First-principles data

a-SiO₂ (4.1 F/nm²), etch step (*O)SiF3 + HF(g) + NH3(g) → *OH + NH3(g) + SiF4(g) (HF breaking the last Si-O back bond, with NH3 as the proton's relay; once the site has reacted with 2 HF), at the Si atom initially coordinated to three F at 1.56, 1.57 and 1.57 Å and one O at 1.60 Å, breaking the 1.60 Å bond, 1.45 nm² supercell
functional: HSE06-D3(BJ)//r²SCAN+rVV10 with a CCSD(T) cluster correction
remark: r2SCAN+rVV10 missed its lab check on barriers; a barrierless path may exist; a higher saddle may lie on the way; a proton is already shared or passed in the adsorbed state; one patch of a glass that a learned potential made; one site of one small amorphous model; the saddle covers only a later part of the step; the surface is metastable, as it has a lower form
activation barrier relative to the adsorbed reactants: 0.70 eV
overall E_a (max. rise from any state to a later one, incl. desorption): 1.21 eV